First-principles data

A Cl atom (bonded to 2 Hf of the surface; Cl-surface Hf 2.54 to 2.76 Å) of reacted Si2Cl6 (split into Cl4Si2 (on O) and 2 × Cl (on Hf)) on bare (001) surface of monoclinic HfO2 (coverage = 0.95/nm2) was studied in PBEsol ΔSCF on r2SCAN+rVV10 geometries (remark: its lab check passed, but had no case like this; the surface is metastable, as it has a lower form; other products may be lower), where its binding energy Eb of the chlorine 2p3/2 level with respect to the vacuum level of the surface without adsorbates (calibrated to one measured line) equals 203.68 eV.